{"formula": "a-Si3N4 with F and NH (rearranged structure)", "case": "recoil ejection of NH from the surface, 8.585 eV center-of-mass recoil of NH along the outward normal, with its N atom 0.68 Å below the highest atom and 2 N-Si bonds to the substrate, cell area 1.16 nm², T = 0 K, one trajectory", "xc": "r2SCAN molecular dynamics", "remark": "a learned potential made the glass", "net spin moment inside the atomic spheres of the NH at 5.41 fs [Bohr magnetons]": 0.00, "net spin moment inside the atomic spheres of the NH at 12.38 fs [Bohr magnetons]": 0.00, "net spin moment inside the atomic spheres of the NH at 25.77 fs [Bohr magnetons]": 1.06, "net spin moment inside the atomic spheres of the NH at 45.09 fs [Bohr magnetons]": 1.16, "net spin moment inside the atomic spheres of the NH at 74.13 fs [Bohr magnetons]": 1.23, "net spin moment inside the atomic spheres of the NH at 109.61 fs [Bohr magnetons]": 1.26}